First-principles data

P1 S2 Sc1 Se2 (P-1, no. 2) by r2SCAN+rVV10 -> layer thickness d (between outermost atomic centres) 4.80 Å, centre-to-centre layer separation in the crystal 6.77 Å, d_min (interlayer, atom to atom) 3.58 Å
bixbyite indium sesquioxide, O vacancy complexed with an In vacancy by HSE06 (remark: the host may rearrange around v_In–v_O(+3); the host may rearrange around v_In–v_O(+2)) -> charge-state transition level (+2/+3) referenced to the VBM 0.32 eV, charge-state transition level (+2/+3) under the CBM 2.28 eV
Hf2 N2 S1 (P-3m1, no. 164), S antisite on the N site, at the chemical potential limit most favorable to the defect by r2SCAN with HSE06 band edges -> E_f(q = +1, EF = E_VBM) 0.72 eV, E_f(q = 0, EF = E_VBM) 2.47 eV
N1 Ti3 Zn3 (Fd-3m, no. 227), (100) surface, 4 Ti termination above Ti by r²SCAN -> WF 3.65 eV
As1 Ca3 Cl3 (Pm-3m, no. 221), interstitial As by r2SCAN+rVV10 with HSE06 band edges -> zero-phonon line energy E_ZPL for capture of a hole by the defect with charge -2 1.88 eV, Franck–Condon shift for hole capture at charge -2 1.54 eV
β-silicon nitride (P63/m, no. 176), P substituting for Si complexed with C substituting for N by r²SCAN (remark: some electrons of C_N–P_Si(-4) may be the host's own; C_N–P_Si(-4) may not be converged) -> charge-state transition level (-4/-2) referenced to the VBM 4.91 eV
ordered In0.5Al0.5Sb (I-42d, no. 122), Sb vacancy by HSE06 -> charge-state transition level (+1/+3) referenced to the VBM 0.04 eV, charge-state transition level (+1/+3) under the CBM 1.29 eV, charge-state transition level (-1/+1) referenced to the VBM 0.75 eV, charge-state transition level (-1/+1) under the CBM 0.58 eV, charge-state transition level (-3/-1) referenced to the VBM 1.19 eV, charge-state transition level (-3/-1) under the CBM 0.14 eV
Bi3 In1 Se8 Sn2 (C2/m, no. 12), Sn antisite on the Bi site, at (0, 0, 0) on Wyckoff site 2a, growth optimized to form this defect by r2SCAN+rVV10 with HSE06 band edges (remark: further charges may be stable) -> E_f(q = +1, EF = E_VBM) 0.10 eV, E_f(q = 0, EF = E_VBM) 0.36 eV, E_f(q = -1, EF = E_VBM) 0.58 eV
olivine-type Mg2SnS4, Al substituting for Sn, at the chemical potential limit most favorable to the defect by r2SCAN with HSE06 band edges -> ΔHf (EF = E_VBM + Eg/2) 0.17 eV
B1 Co1 Mg1 O4 (Pnma, no. 62), N substituting for O, growth environment most conducive to this defect, lattice site 4c (0.42, 0.25, 0.25) by r2SCAN with HSE06 band edges -> ΔHf (EF = E_VBM + Eg/2) 3.25 eV
Ba2 O6 Sr1 Te1 (C2/m, no. 12), (11-1) surface, O termination above SrTeO2, from the bulk band edges by r²SCAN -> electron affinity χ 0.98 eV
Ge4Se3S (P-1), As on Ge's site, site 2i at 0.24 0.87 0.38 by r2SCAN+rVV10 with HSE06 band edges -> charge-state transition level (-1/+1) referenced to the VBM 0.86 eV, charge-state transition level (-1/+1) under the CBM 0.59 eV
wurtz-kesterite copper zinc silicon sulfide, interstitial H, at the chemical potential limit most favorable to the defect by r2SCAN with HSE06 band edges -> ΔHf (EF = E_VBM + Eg/2) 1.86 eV
C3 Cs1 Mn1 N3 S3 (P21/c, no. 14), neutral Cs vacancy, Cs-rich chemical potentials by r²SCAN -> formation energy without structural relaxation 4.04 eV, change in total magnetic moment 1 μB
Ca1 O5 Ti2 (Pbam, no. 55) by r2SCAN with HSE06 band edges -> p-type Fermi-level pinning energy relative to the valence band maximum 1.59 eV
Cu2CdSnTe2.5S1.5 (I-42m, no. 121), statistically disordered mixed crystal by HSE06 -> calculated VBM–CBM gap 0.72 eV
δ-Sb2Te, dilute limit of Mo doping by r2SCAN+rVV10 (remark: it replaces Sb; with a chemical potential of 0.0 eV for the replaced atom) -> enthalpy of dissolution of the solute from its elemental form 0.42 eV
Al7BN8 (Cm), V on Al's site, site 4b at 0.34 0.24 0.17 by HSE06 -> charge-state transition level (+1/+2) referenced to the VBM 1.82 eV, charge-state transition level (+1/+2) under the CBM 3.24 eV, charge-state transition level (0/+1) referenced to the VBM 2.21 eV, charge-state transition level (0/+1) under the CBM 2.85 eV, charge-state transition level (-1/0) referenced to the VBM 4.12 eV, charge-state transition level (-1/0) under the CBM 0.94 eV
B20 NiSi (P213), (111) surface, ending in Si over 3 Ni by r²SCAN -> WF 5.16 eV; vs experiment: NiSi (Pnma): work function = 4.82 eV
Na3 O3 Sb1 (I-43m, no. 217), C substituting for O by r2SCAN with HSE06 band edges -> charge-state transition level (+2/+3) referenced to the VBM 0.44 eV, charge-state transition level (+2/+3) under the CBM 3.64 eV, charge-state transition level (+1/+2) referenced to the VBM 0.88 eV, charge-state transition level (+1/+2) under the CBM 3.20 eV, charge-state transition level (0/+1) referenced to the VBM 2.09 eV, charge-state transition level (0/+1) under the CBM 2.00 eV
monoclinic silver(I) carbonate, interstitial H, in equilibrium with the host's decomposition products by r2SCAN with HSE06 band edges (remark: further charges may be stable) -> E_f(q = +1, EF = E_VBM) 0.48 eV, E_f(q = -1, EF = E_VBM) 3.59 eV
BaCr(PO4)2 (C2/m) by r2SCAN+U -> magnetic moment 0.17 μ_B/atom
cubic spinel AgIn5S8 (F-43m, no. 216), Mn substituting for In, 16e Wyckoff site, (x, y, z) = (0.63, 0.63, 0.63) by DD-RSH-CAM -> charge-state transition level (0/+1) referenced to the VBM 0.30 eV, charge-state transition level (0/+1) under the CBM 0.98 eV, charge-state transition level (-1/0) referenced to the VBM 0.62 eV, charge-state transition level (-1/0) under the CBM 0.66 eV
Ba3Y2O6 (I4/mmm), Cl on O's site, site 4e at 0 0 0.3 by r2SCAN with HSE06 band edges (remark: further charges may be stable) -> number of singly occupied orbitals in the +1 charge state 0.00, number of singly occupied orbitals in the 0 charge state 1
Al1 C1 Mn3 (Pm-3m, no. 221), (100) surface, Mn2C termination above MnAl by r²SCAN -> WF 4.33 eV
monoclinic perovskite bismuth manganite (C2/c, no. 15), (001) surface, BiO termination above O by r²SCAN -> WF 3.17 eV
rock-salt holmium monosulfide, (111) surface, Ho termination above S and, on the other side, S termination above Ho by r²SCAN -> surface energy averaged over both terminations 1.28 J/m2, mean direction-averaged surface stress (tensile positive) 0.2 N/m
Ba2 Ca1 O6 Ru1 (Fm-3m, no. 225), (111) surface, half a plane of Ca termination above Ba by r²SCAN -> surface energy per unit area 1.11 J/m2
Bi2 Ga1 Ni1 O6 (R3, no. 146), (0001) surface, Ga termination above 3 O, from the bulk band edges by HSE06 -> electron affinity χ 4.66 eV
Cu1 Nb1 Te2 (P21/m, no. 11), neutral Cu vacancy, Cu-rich chemical potentials by r²SCAN -> formation energy without structural relaxation 0.09 eV, change in total magnetic moment 0.0 μB
alpha-quartz silicon dioxide, interstitial O by HSE06 -> total magnetic moment in charge state +1 1 μB, total magnetic moment in charge state 0 0 μB, total magnetic moment in charge state -1 1 μB, total magnetic moment in charge state -2 0 μB
stibnite antimony(III) sulfide, (201) surface, S termination above 2 Sb by r2SCAN+rVV10 -> change in distance of the outermost S atoms from the slab midplane on relaxation -0.12 Å